First-principles data

Au5Ag4Al (space group P4/mmm), (110) surface, 6.2 Å film / PET-MAD-S 1.6 (machine-learned potential) / surface energy σ 1.01 J/m²
Ga3PAsSb (space group P3m1), Se on the P site (Se_{P}) (site 1 of 2), 1 in 8 / N12 (remark: doubtful) / substitution energy E_sub 0.13 eV
Ti4Nb4Ir (space group I4/mmm), (110) face, 13.6 Å film / vdW-DF2 (remark: doubtful: it includes the strain energy of another functional's geometry) / surface energy σ 1.75 J/m²
Na5HCl4 (space group I4/mmm), (100) surface, 7.8 Å film / HISS (remark: doubtful: it includes the strain energy of another functional's geometry) / surface energy σ 0.32 J/m²
6H-zinc(II) sulfide, Se on the S site (Se_{S}) (site 1 of 3), 1 in 24 / PBEsol / computed widest DOS gap near the Fermi level EF 2.027 eV / computed E_LUMO − E_HOMO 2.027 eV [measured: undoped ZnS (6H, P63mc): band gap = 3.84 eV]
Ti4C2PSe (space group P-6m2), neutral Ti monovacancy (V_{Ti}) (site 1 of 2), 32-atom cell / HSE12 / density of states within about 0.4 eV of the Fermi energy 0.293 states/eV per atom
Ta5As2P3 (space group P-6m2), S on the P site (S_{P}) (site 2 of 2), 1 in 9 / HSE06 (remark: doubtful: it includes the strain energy of another functional's geometry) / substitution energy E_sub 0.08 eV
Mg4Pt3 (space group R-3m), (0001) surface, 14.1 Å film / GAM / surface energy σ 0.70 J/m²
Al4AsSb3 (space group I-42m), neutral Sb vacancy (site 3 of 3), 32-atom cell / LDA (remark: doubtful) / net spin magnetization integrated over the cell 0.266 Bohr magnetons / maximum local spin moment 0.069 Bohr magnetons
La2Ni4AgSi3 (space group P-4m2), neutral Ni-on-La antisite, 30-atom cell, from the pure elements / r2SCAN / formation energy 3.60 eV
YIrGe (space group Pnma), (010) face, 4.3 Å film / rev-vdW-DF2 / work function φ 3.35 eV
HfNi2Si2 (space group P4/nmm), (100) face, 7.4 Å film / LDA / density of states within about 0.2 eV of the Fermi energy 0.607 states/eV per atom